monoclinic HfZr3N4 (C2/m, No. 12), +1.6% strain applied along the [010] axis; PBEsol; electronic density of states near the Fermi level (within about 0.2 eV): 0.311 states/eV per atom; total energy per atom referenced to zero strain: 3.340 meV atom⁻¹; σ (uniaxial, tension positive): 5.751 GPa